First-principles data

| Formula | System | Theory | Remark | Result |
|---|---|---|---|---|
| amorphous In-Ga-Zn oxide (In:Ga:Zn = 3:1:1) | O atom (bonded to 2 In and 1 Ga at 1.83 to 2.26 Å), defect-free, quenched sample 6 | HSE06 on r2SCAN geometries | such values missed their lab check; a learned potential made the glass; the sign means little, as η is near 1 | C_Q(¹⁷O) 4.80 MHz |
| amorphous In-Zn mixed oxide with a molar In-to-Zn ratio of 1:3 | O atom (bonded to 4 Zn; 3.77 Å from the defect) at interstitial H (charge +1; as a hydroxyl; nearest metals Zn at 2.4 Å, Zn at 2.4 Å, Zn at 2.6 Å, Zn at 2.6 Å and In at 2.6 Å) | HSE06 on r2SCAN geometries | such values missed their lab check; a learned potential made the glass | C_Q(¹⁷O) -1.51 MHz |
| amorphous In-Ga oxide (In:Ga = 3:1) | O atom (bonded to 3 In and 1 Ga; 1.95 Å from the defect) at an O vacancy (charge +2; the missing O was bonded to 3 In and 1 Ga; nearest metals In at 1.9 Å, In at 2.2 Å, Ga at 2.4 Å, In at 2.6 Å and In at 3.3 Å) | HSE06 on r2SCAN geometries | such values missed their lab check; a learned potential made the glass | C_Q(¹⁷O) 3.00 MHz |
| amorphous In-Zn mixed oxide with a molar In-to-Zn ratio of 5:1 | O atom (bonded to 3 In and 1 Zn; 3.42 Å from the defect) at an O vacancy (charge +2; the missing O was bonded to 1 In and 2 Zn; nearest metals Zn at 2.0 Å, Zn at 2.1 Å, In at 2.3 Å, Zn at 3.2 Å and In at 3.6 Å) | LAK on r2SCAN geometries | such values missed their lab check; a learned potential made the glass | C_Q(¹⁷O) 3.11 MHz |
| amorphous In-Ga mixed oxide with a molar In-to-Ga ratio of 1:1 | O atom (bonded to 3 Ga; 2.45 Å from the defect) at interstitial H (charge -1; as H on metal; nearest metals Ga at 1.7 Å, In at 1.8 Å, Ga at 2.7 Å, In at 3.1 Å and Ga at 3.3 Å) | LAK on r2SCAN geometries | such values missed their lab check; a learned potential made the glass; usually not the lowest form at this charge; includes a lasting rearrangement of the glass | C_Q(¹⁷O) 4.73 MHz |
| amorphous 2:1:2 indium-gallium-zinc oxide | O atom (bonded to 1 In and 2 Ga; 2.80 Å from the defect) at an O vacancy with one H 2.2 Å away (charge -1; as H on metal; the missing O was bonded to 2 In and 1 Zn; the metals nearest to the vacant site are Zn at 1.7 Å, In at 2.0 Å, In at 2.4 Å, Zn at 2.9 Å and Ga at 3.5 Å) | r2SCAN meta-GGA | such values missed their lab check; a learned potential made the glass; metals trap two of the electrons, and in HSE06 such forms are almost never as stable as charge +1 | C_Q(¹⁷O) 5.42 MHz; electric field gradient asymmetry parameter 0.39 |
| amorphous In-Ga-Zn oxide (In:Ga:Zn = 5:1:6) | O atom (bonded to 2 In and 1 Zn; 3.76 Å from the defect) at an O vacancy (charge 0; the missing O was bonded to 3 In and 1 Zn; nearest metals Zn at 1.6 Å, In at 2.1 Å, In at 2.3 Å, In at 2.8 Å and In at 2.9 Å) | HSE06 on r2SCAN geometries | such values missed their lab check; a learned potential made the glass | C_Q(¹⁷O) 5.66 MHz |
| amorphous 2:1:3 indium-gallium-zinc oxide | O atom (bonded to 3 In and 1 Zn; 3.81 Å from the defect) at an O vacancy holding one H (charge +1; as H on metal; the missing O was bonded to 2 In and 2 Zn; nearest metals Zn at 2.0 Å, In at 2.1 Å, In at 2.4 Å, Zn at 2.5 Å and Zn at 3.5 Å) | HSE06 on r2SCAN geometries | such values missed their lab check; a learned potential made the glass | C_Q(¹⁷O) 2.32 MHz |
| amorphous 1:3:2 indium-gallium-zinc oxide | O atom (bonded to 2 Ga and 2 Zn; 3.13 Å from the defect) at an O vacancy holding two H (charge +2; as one H on metal and a hydroxyl; the missing O was bonded to 1 Ga and 3 Zn; nearest metals Zn at 1.8 Å, Zn at 1.9 Å, Ga at 2.2 Å, Zn at 2.9 Å and Ga at 3.3 Å) | r2SCAN meta-GGA | such values missed their lab check; a learned potential made the glass | C_Q(¹⁷O) 3.33 MHz; electric field gradient asymmetry parameter 0.19 |
| amorphous Ga-Zn mixed oxide with a molar Ga-to-Zn ratio of 5:1 | O atom (bonded to 3 Ga; 2.81 Å from the defect) at an O vacancy (charge +2; the missing O was bonded to 3 Ga; nearest metals Ga at 1.9 Å, Ga at 2.2 Å, Ga at 2.3 Å, Ga at 3.0 Å and Ga at 3.5 Å) | HSE06 on r2SCAN geometries | such values missed their lab check; a learned potential made the glass | C_Q(¹⁷O) 4.63 MHz |
| amorphous form of Ga₂O₃ | O atom (bonded to 3 Ga at 1.84 to 1.96 Å), pristine structure from quench run 5 | r2SCAN meta-GGA | such values missed their lab check; a learned potential made the glass | C_Q(¹⁷O) 6.03 MHz; electric field gradient asymmetry parameter 0.62 |
| amorphous Ga-Zn mixed oxide with a molar Ga-to-Zn ratio of 1:2 | O atom (bonded to 1 Ga and 3 Zn at 1.84 to 2.18 Å), pristine structure from quench run 3 | r2SCAN meta-GGA | such values missed their lab check; a learned potential made the glass; the sign means little, as η is near 1 | C_Q(¹⁷O) 2.93 MHz; electric field gradient asymmetry parameter 0.93 |